At the TASK on r2SCAN+rVV10 geometries level, a short-circuited Mo(110)/Hf0.5Zr0.5O2(001)/Mo(110) capacitor with a polar Pca2_1 film (thickness 8 cation layers, ordered alloy, bcc-Mo strained to the film's in-plane lattice, single domain, abrupt interfaces, cubic fluorite as the polarization reference, top interface enriched by 1/2 N per outermost cation, polarization pointing up) (remark: not checked against measurements) shows a top-interface CBO shift from the stoichiometric-interface value of 0.22 eV.
According to PBEsol on r2SCAN+rVV10 geometries, a wurtzite-phase Al0.67Sc0.33N (0001) layer between two grounded Ti-terminated TiN (111) contacts (8 cation planes thick, ordered alloy with zigzag chains of the rarer cation, rock-salt TiN strained to fit the film, abrupt single-domain model, with 1/3 H added for each outermost cation at its top interface, polarized toward the top interface) (remark: not checked against measurements; the electrode is strained by up to 5.6%) has a top-interface CBO shift from the stoichiometric-interface value of -0.27 eV.
At the r2SCAN+rVV10 level, a shorted metal-ferroelectric-metal structure of Pca2_1 ZrO2(001) with Ti-terminated TiN(111) as top and bottom electrodes (8 cation planes thick, rock-salt TiN strained to fit the film, abrupt single-domain model, polarization counted from cubic fluorite, with 1/2 O added for each outermost cation at its top interface, polarized away from the top interface) (remark: not checked against measurements; a band edge is near the Fermi level in r2SCAN+rVV10, so carriers may spill into the film; electrons in the film probably pin an interface's barrier; a band edge is near the Fermi level in r2SCAN+rVV10, so carriers may spill into the film in the reference capacitor; electrons in the film probably pin an interface's barrier in the reference capacitor) shows a top-interface CBO shift from the stoichiometric-interface value of -0.27 eV.
At the r2SCAN+rVV10 level, a shorted capacitor of wurtzite Al0.67Sc0.33N (0001) between Pt(111) electrodes (8 cation planes thick, ordered alloy with zigzag chains of the rarer cation, fcc Pt strained to fit the film, single domain, with 1/3 O added for each outermost cation at its top interface, polarized toward the top interface) (remark: not checked against measurements; an interface reacted) shows a top-interface CBO shift from the stoichiometric-interface value of -1.29 eV.